compound  symmetry  theory  spectral width of the hyperbolic region [eV]  chroma C*  CIE L*  color coordinate a*  b* component in CIE L*a*b* color space  lowest of the three principal plasma energies [eV]
ScAl5N5  P3m1  r2SCAN  0.00  8  48  -8  1  0.00
ScZr7N8  P-6m2  r2SCAN+rVV10  0.20  6  63  4  5  3.20
VRe  Pm-3m  r2SCAN  0.00  1  79  -1  0.0  5.47
Lu3HfTe4  Pm-3m  r2SCAN+rVV10  0.00  34  75  0.00  34  3.90